Formula & Symmetry & System & Theory & Remark & Result \\
\hline
Sc4Ge2O & I4/mmm & (100) surface, 8.3 Å film & r²SCAN+rVV10 & - & computed energy band gap 0.00 eV \\
ZrPdAg & I4mm & - & PBEsol & - & bulk modulus B$_0$ 150 GPa \\
ZrTi3N & Pm-3m & neutral Ti-on-Zr antisite, 35-atom cell & r²SCAN+SOC & - & density of electronic states g(E) within roughly 0.4 eV on either side of the Fermi level 0.932 states/eV per atom \\
YPd$_3$Ga$_4$ & No. 123 & point defect $\mathrm{Si_{Ga}}$, 1 of 16 replaced & MACE-MPA-0 (machine-learned potential) & - & ΔE$_{sub}$ 0.04 eV \\
La$_{12}$PdAuIn$_4$ & No. 189 & - & MACE-MPA-0 (machine-learned potential) & - & Hill-averaged shear modulus G$_H$ 14.73 GPa; Young's modulus (Voigt–Reuss–Hill average) 37.84 GPa; elastic modulus C$_{11}$ 49.79 GPa; elastic modulus C$_{12}$ 26.16 GPa; elastic modulus C$_{13}$ 18.16 GPa; elastic modulus C$_{33}$ 42.03 GPa \\
Sc2Co2Zn & Immm & (100) surface, 11.8 Å film & rev-vdW-DF2 & - & density of electronic states g(E) within roughly 0.2 eV on either side of the Fermi level 0.750 states/eV per atom \\
NbMo6 & R-3 & - & HSE12s & - & density of electronic states g(E) within roughly 0.2 eV on either side of the Fermi level 0.410 states/eV per atom \\
ZnSnBi$_2$ (110) & No. 122 & 4.6 Å slab & HSE06 & - & computed minimum direct band gap 1.033 eV \\
PtCoNi2Ge4 & Pm & - & r2SCAN & - & density of electronic states g(E) within roughly 0.4 eV on either side of the Fermi level 0.326 states/eV per atom; ΔE$_{mix}$ vs. Pm PtNi$_3$Ge$_4$ and Pm PtCo$_3$Ge$_4$ -16.17 meV/atom \\
Hf$_{10}$VSnSb$_4$ & No. 5 & point defect $\mathrm{W_{Hf}}$ (6-fold site), 1 of 20 replaced & PBEsol & - & ΔE$_{sub}$ 1.09 eV \\
Tl$_2$PbHfSe$_4$ & No. 15 & - & PBEsol & - & computed largest energy gap near the Fermi level 0.400 eV; computed HOMO-LUMO gap 0.400 eV \\
Ir2Pt & P-3m1 & - & rev-vdW-DF2 & - & density of electronic states g(E) within roughly 0.2 eV on either side of the Fermi level 1.191 states/eV per atom; Fermi-surface average of v$_F$ 4.778 10⁵ m/s \\
Nb$_2$CSi (11-20) & No. 194 & 8.0 Å slab & vdW-DF2 & - & workfunction 4.34 eV \\
Cu$_2$Ni$_3$Ge$_2$ & No. 166 & - & MACE-MPA-0 (machine-learned potential) & - & lowest zone-center optical phonon frequency (negative if imaginary) 80.31 cm⁻¹ \\
VIr$_2$Co & No. 123 & - & r²SCAN+SOC & - & density of electronic states g(E) within roughly 0.4 eV on either side of the Fermi level 0.632 states/eV per atom \\
BeCd$_4$S$_5$ & No. 82 & point defect $\mathrm{Se_{S}}$ (next to 4 Cd), 1 of 15 replaced & DSH & - & computed largest energy gap near the Fermi level 2.909 eV; computed HOMO-LUMO gap 2.909 eV \\
ScHfCo$_2$ & No. 123 & - & PET-OMat-S (machine-learned potential) & - & bulk modulus B$_0$ 125 GPa \\
Heusler ScCu$_2$Al & - & point defect $\mathrm{Ta_{Sc}}$, 1 of 8 replaced & PBEsol & - & density of electronic states g(E) within roughly 0.4 eV on either side of the Fermi level 0.331 states/eV per atom \\
Cs2SnHg2Te4 & C2/m & (010) surface, 9.4 Å film & PBEsol & - & CBM depth below vacuum 3.31 eV \\
LaPt$_2$ZnSi (100) & No. 129 & 4.2 Å slab & r²SCAN+SOC & doubtful: it includes the strain energy of another functional's geometry & surface energy σ 1.16 J m-2 \\
Cs$_2$Pt$_3$Te$_4$ (110) & No. 69 & 12.1 Å slab & SOGGA & doubtful: it includes the strain energy of another functional's geometry & surface energy σ 0.71 J m-2 \\
In$_8$P$_7$As & No. 47 & neutral point defect $\mathrm{P_{i}}$, periodic cell with 32 atoms & PBEsol & - & density of electronic states g(E) within roughly 0.4 eV on either side of the Fermi level 0.344 states/eV per atom \\
Sc2ZnAl3 & P63/mmc & (10-10) surface, 4.6 Å film & r2SCAN & - & computed energy band gap 0.00 eV \\
La$_2$PbI$_2$ & No. 164 & - & optB86b-vdW & - & Hill-averaged shear modulus G$_H$ 11.03 GPa; Young's modulus (Voigt–Reuss–Hill average) 28.15 GPa; elastic modulus C$_{11}$ 46.81 GPa; elastic modulus C$_{12}$ 17.36 GPa; elastic modulus C$_{13}$ 12.52 GPa; elastic modulus C$_{33}$ 23.27 GPa \\